Computed values

- orthorhombic CoNi2B (Cmcm), (110) facet, slab thickness = 12.9 Å: r2SCAN (remark: doubtful) electron work function 4.71 eV
- hexagonal Ta2Co3Sn (P63/mmc), (10-10) facet, slab thickness = 12.9 Å: HSE06 density of states within about 0.2 eV of the Fermi energy 0.620 states/eV per atom
- rhombohedral Ti2Ta2Ru3Cu (R3m), (11-20) facet, slab thickness = 6.6 Å: r2SCAN surface energy γ 2.30 J m⁻²
- tetragonal Au4Cu5 (I4/mmm), Pt_Cu (next to 6 Au and 6 Cu), 1 out of 15: WC (remark: doubtful: it includes the strain energy of another functional's geometry) energy of substitution -0.08 eV
- rhombohedral Y2Pd6PS7 (R3), two widely spaced dopants: r2SCAN density of states within about 0.4 eV of the Fermi energy 0.236 states/eV per atom
- rhombohedral MgMnC2O6 (R-3), Mg_Mn^×, cell size N_atoms = 40: TPSS net spin magnetic moment per cell 15 μB, largest local magnetic moment (spin contribution) 4.502 μB
- cubic trinickel silicide (Ni3Si) (Pm-3m), Cr_Ni, 1 out of 24: MACE-MPA-0 (machine-learned potential) energy of substitution 0.84 eV
- triclinic InClBr2 (P1), Se_Cl (site 2 of 2), 1 out of 8: rVV10 net spin magnetic moment per cell 1 μB, largest local magnetic moment (spin contribution) 0.623 μB
- hexagonal Hf6InPb (P-6m2): LDA (remark: doubtful: the cell and its end members may not have kept one structure) ΔE_mix vs. P63/mmc Hf3In and P63/mmc Hf3Pb -3.832 meV/atom
- orthorhombic Rb2CuAuIBr5 (Fmm2): r2SCAN (remark: doubtful: the cell and its end members may not have kept one structure) ΔE_mix vs. I4/mmm Rb2CuAuI6 and I4/mmm Rb2CuAuBr6 -1.934 meV/atom
- MgMnPd6 (I4mm), (100) surface, 7.8 Å film: PBEsol electron work function 4.74 eV
- Ga2AlB2P5 (Cm): HISS calculated E_gap 1.77 eV
- AgZn4 (I4/mmm), (001) surface, 9.6 Å film: vdW-DF (remark: doubtful: it includes the strain energy of another functional's geometry) surface energy γ 1.43 J m⁻²
- BaVF6 (R-3m), (11-20) surface, 3.7 Å film: PBEsol E_vac − E_CBM 5.21 eV
- hexagonal Ti2PdN (P63/mmc), (11-20) facet, slab thickness = 7.4 Å: SG4 (remark: doubtful: it includes the strain energy of another functional's geometry) surface energy γ 2.33 J m⁻²
- Hf2ZrNbN3 (R3m), (11-20) surface, 6.3 Å film: r2SCAN electron work function 3.43 eV
- tetragonal SrAgO2 (P4/mmm): r2SCAN cell volume per atom 14.8 Å³/atom
- Pb2O3, (001) film, about 9 Å thick, with Ge for the outermost Pb: HSE06 calculated E_gap 0.46 eV
- Co2Pt2Ni3 (C2/m), (100) surface, 12.0 Å film: BEEF-vdW electron work function 4.86 eV
- rhombohedral boron monoselenide (BSe) (R3m), freestanding sheet, 1-layer-thick film: rVV10 formation energy per atom -0.06 eV atom⁻¹
- cubic TiFe4Au (F-43m), W_Ti, 1 out of 4: PBEsol (remark: doubtful) density of states within about 0.4 eV of the Fermi energy 0.918 states/eV per atom, spin polarization near the Fermi level -17.41 %, net spin magnetic moment per cell 24.93 μB, largest local magnetic moment (spin contribution) 1.812 μB
- tetragonal Ti2PtSi2 (P4/mbm): r2SCAN lattice constant a 6.196 Å, lattice parameter c 3.826 Å
- triclinic AuAg5Zn6 (P-1): OFR2 (remark: doubtful: the k-mesh, or the interpolation on it, may be too coarse) density of states within about 0.4 eV of the Fermi energy 0.235 states/eV per atom
- monoclinic TaNbO5 (P21/m): PBEsol calculated width of the largest electronic gap close to E_F 2.081 eV, calculated HOMO-LUMO gap 2.081 eV
- SrNiF4, (010) slab, ~7 Å thick, indexed on the ordered crystal's axes, outermost F replaced by Cl: PBEsol+DMFT long-time d-shell moment in the paramagnet (maximum over sites) 1.913 μB, instantaneous d-shell moment (maximum over sites) 1.935 μB
- rhombohedral Mg3ZrCu4 (R-3m), Ti_Zr, 1 out of 4: r2SCAN density of states within about 0.4 eV of the Fermi energy 0.427 states/eV per atom
- tetragonal Y5AgCu2 (I4/mcm), v_Y^× (14-fold site), cell size N_atoms = 32: PBEsol density of states within about 0.4 eV of the Fermi energy 1.189 states/eV per atom
- trigonal Cs2NaMnH6 (P-3m1), (11-20) facet, slab thickness = 12.4 Å: r2SCAN+rVV10 net spin moment 0.20 μB/atom
- trigonal CaY3Pt8 (P3m1): HSE06 density of states within about 0.4 eV of the Fermi energy 0.447 states/eV per atom
- monoclinic CdSbSe2I (C2/m): rev-vdW-DF2 hole effective mass (harmonic mean over directions) 0.796 m₀
- Mg5Pd4Ni (P4/mmm), (110) surface, 8.5 Å film: HISS calculated E_gap 0.00 eV
- monoclinic Na2CaZn2O4 (C2/m), Li_i^×, cell size N_atoms = 27: r2SCAN maximum atomic displacement in the host lattice 0.543 Å